Q: What does MACE-MPA-0 (machine-learned potential) give for intermetallic Mo2RuNi [I4/mmm]?
A: The G_H is 99.41 GPa, the Young's modulus (Voigt–Reuss–Hill average) is 263.4 GPa, the E − E(P4/mmm) is -17.65 meV atom⁻¹, the Voigt-Reuss-Hill Poisson ratio ν_VRH is 0.325, the longitudinal sound velocity v_l (polycrystalline) is 6.083 km s⁻¹ and the S-wave velocity of the polycrystalline material is 3.099 km s⁻¹.

Q: What does PBEsol give for TiPtSi [P-62m]?
A: The G_H is 100.5 GPa, the Young's modulus (Voigt–Reuss–Hill average) is 259.0 GPa, the E − E(F-43m) is -46.75 meV atom⁻¹, the Voigt-Reuss-Hill Poisson ratio ν_VRH is 0.289, the longitudinal sound velocity v_l (polycrystalline) is 5.741 km s⁻¹ and the S-wave velocity of the polycrystalline material is 3.127 km s⁻¹.

Q: What does PET-OMat-S (machine-learned potential) give for RbPN2 [Fd-3m]?
A: The G_H is 107.2 GPa, the Young's modulus (Voigt–Reuss–Hill average) is 260.3 GPa, the elastic stiffness coefficient c11 is 234.8 GPa, the elastic stiffness coefficient c12 is 109.8 GPa, the elastic stiffness coefficient c44 is 154.0 GPa and the Voigt-Reuss-Hill Poisson ratio ν_VRH is 0.214.

Q: What does PET-OMAD-S+D3(BJ) (machine-learned potential) give for In2SSe2 [Cc]?
A: The G_H is 15.76 GPa, the Young's modulus (Voigt–Reuss–Hill average) is 40.55 GPa, the Voigt-Reuss-Hill Poisson ratio ν_VRH is 0.286, the longitudinal sound velocity v_l (polycrystalline) is 3.142 km s⁻¹, the S-wave velocity of the polycrystalline material is 1.720 km s⁻¹ and the θ_D from the mean sound velocity is 192.3 K.

Q: What does PET-OMAD-S (machine-learned potential) give for Zr2HfGeC4 [P3m1]?
A: The G_H is 41.85 GPa, the Young's modulus (Voigt–Reuss–Hill average) is 114.8 GPa, the elastic stiffness coefficient c11 is 213.3 GPa, the elastic stiffness coefficient c12 is 121.6 GPa, the elastic stiffness coefficient c13 is 109.5 GPa and the elastic stiffness coefficient c33 is 227.3 GPa.

Q: What does PET-OMat-S (machine-learned potential) give for intermetallic BaMg6Al2 [P4/mmm]?
A: The G_H is 20.87 GPa, the Young's modulus (Voigt–Reuss–Hill average) is 52.33 GPa, the elastic stiffness coefficient c11 is 68.94 GPa, the elastic stiffness coefficient c12 is 11.33 GPa, the elastic stiffness coefficient c13 is 29.99 GPa and the elastic stiffness coefficient c33 is 40.69 GPa.

Q: What does PET-OMat-S (machine-learned potential) give for VMg3Se4 [P-43m]?
A: The G_H is 8.43 GPa, the Young's modulus (Voigt–Reuss–Hill average) is 22.10 GPa, the elastic stiffness coefficient c11 is 32.44 GPa, the elastic stiffness coefficient c12 is 12.95 GPa, the elastic stiffness coefficient c44 is 7.65 GPa and the Voigt-Reuss-Hill Poisson ratio ν_VRH is 0.311.

Q: What does PET-OMat-S (machine-learned potential) give for Al2B4AsP5 [Cm]?
A: The G_H is 82.68 GPa, the Young's modulus (Voigt–Reuss–Hill average) is 198.8 GPa, the highest phonon frequency at q = 0 for the cell used in the calculation is 721.4 1/cm, the alloy formation enthalpy from the P3m1 parent compounds AlB2As3 and AlB2P3 is 0.960 meV atom⁻¹, the Voigt-Reuss-Hill Poisson ratio ν_VRH is 0.203 and the H_V (empirical estimate) is 12.48 GPa.